Computed values

## ordered Ba<sub>0.75</sub>Sr<sub>0.25</sub>O<sub>2</sub> (space group C2/m, monoclinic), (0 0 1)-oriented surface
band alignment in G0W0 (on r2SCAN's bands) results
remark: the crystal distorts in a learned potential
IP (G0W0, most stable surface): 6.31 eV
depth of the G0W0 conduction band minimum below the vacuum level at the most stable surface: 1.37 eV

## MgNiSi (space group P4/nmm, tetragonal), (0 0 1)-oriented surface
PET-MAD, on structures that it relaxed and DFT didn't results
remark: on (001), nearest to Mg and Si
dissociative adsorption barrier of gas-phase H<sub>2</sub> (MLIP, on MLIP-relaxed structures): 0.62 eV
dissociation barrier of adsorbed H<sub>2</sub> (MLIP, on MLIP-relaxed structures): 0.70 eV
MLIP transition-state energy for H<sub>2</sub> dissociation on MLIP-relaxed structures: 0.62 eV
E<sub>ads</sub>(dissociated H<sub>2</sub>, adjacent fragments, MLIP//MLIP): 0.13 eV